Simulation summary

melt-quenched amorphous InGaZnO4 (quench rate 270 K/ps), O atom (bonded to 3 In and 1 Zn; 2.63 Å from the defect) at an O vacancy with one H 3.0 Å away (charge -1; as H on metal; the missing O was bonded to 1 In, 1 Ga and 1 Zn; the metals nearest to the vacant site are Zn at 1.6 Å, In at 2.0 Å, Ga at 2.5 Å, Zn at 3.1 Å and Zn at 3.5 Å) by DFT-r2SCAN (remark: such values missed their lab check; a learned potential made the glass; it may ionize in a larger cell; metals trap two of the electrons, and in HSE06 such forms are almost never as stable as charge +1; includes a lasting rearrangement of the glass) => quadrupole coupling C_Q of ¹⁷O 2.32 MHz, field-gradient asymmetry η 0.73
a-InGaO (In:Ga = 3:1), O atom (bonded to 4 In; to 3 In without the defect; 3.23 Å from the defect) at an O vacancy holding one H (charge +1; as H on metal; the missing O was bonded to 4 In; nearest metals In at 2.2 Å, In at 2.3 Å, In at 2.3 Å, In at 2.4 Å and In at 3.6 Å) by DFT-r2SCAN (remark: such values missed their lab check; a learned potential made the glass) => quadrupole coupling C_Q of ¹⁷O 1.08 MHz, field-gradient asymmetry η 0.66
a-GaZnO (Ga:Zn = 1:5), O atom (bonded to 4 Zn; 2.98 Å from the defect) at interstitial H (charge -1; as H on metal; nearest metals Zn at 1.6 Å, Zn at 1.7 Å, Zn at 3.1 Å, Zn at 3.5 Å and Ga at 3.5 Å) by LAK on r2SCAN geometries (remark: such values missed their lab check; a learned potential made the glass; usually not the lowest form at this charge; includes a lasting rearrangement of the glass) => quadrupole coupling C_Q of ¹⁷O -1.97 MHz
amorphous In-Ga-Zn oxide (In:Ga:Zn = 4:1:1), O atom (bonded to 3 In and 1 Ga; 2.86 Å from the defect) at an O vacancy with one H 4.1 Å away (charge -1; as H on metal; the missing O was bonded to 3 In and 1 Ga; the metals nearest to the vacant site are In at 1.6 Å, In at 1.7 Å, In at 2.5 Å, In at 3.3 Å and In at 3.4 Å) by LAK on r2SCAN geometries (remark: such values missed their lab check; a learned potential made the glass; it may ionize in a larger cell; metals trap two of the electrons, and in HSE06 such forms are almost never as stable as charge +1) => quadrupole coupling C_Q of ¹⁷O 2.13 MHz